First-principles data

molybdenum (Im$\bar{3}$m), N interstitial at the 1/2⟨111⟩ 71° mixed dislocation, Burgers vector 1/2⟨111⟩, line along ⟨111⟩, glide plane (110), one defect per 8.1 Å of line by RPBE on PBEsol geometries (remark: the same calculation in r2SCAN missed its lab check in other metals) → binding energy to the dislocation (positive if they attract) 1.45 eV
Cu2ScAl (Fm-3m), r2SCAN structure by DFT (PBEsol) → ballistic conductance per area (across the (001) plane) 0.583 ×10¹⁵ S/m², ballistic conductance per area (across the (110) plane) 0.607 ×10¹⁵ S/m², ballistic conductance per area (across the (111) plane) 0.649 ×10¹⁵ S/m²
polar Pca2₁ ZrO$_2$ containing Ga on 6.25% of cation sites together with compensating O-site vacancies on 1.56% of O sites, (111) film at +1% biaxial strain, one quasi-random Zr30Ga2O63 cell, single domain, axis 1 the long one and 3 along the polarization as counted from fluorite by r2SCAN+rVV10 (remark: not checked against measurements) → piezoelectric constant e33 -1.21 C/m², piezoelectric constant e31 -1.60 C/m², piezoelectric constant e32 -1.93 C/m², piezoelectric constant e15 -0.23 C/m², piezoelectric constant e24 0.99 C/m²
elemental silicon-I, arsenic at a substitutional site (As$_{Si}$), charge +1, no free-carrier scattering, 1e20 defects/cm³ by r2SCAN + T-matrix and Boltzmann transport (remark: this method missed its lab check on dopants that give free carriers) → mean phonon-defect scattering rate (1 THz) 0.080 ns⁻¹, mean phonon-defect scattering rate (1.5 THz) 0.49 ns⁻¹, mean phonon-defect scattering rate (2 THz) 2.1 ns⁻¹, mean phonon-defect scattering rate (3 THz) 37 ns⁻¹, mean phonon-defect scattering rate (4 THz) 84 ns⁻¹, mean phonon-defect scattering rate (6 THz) 41 ns⁻¹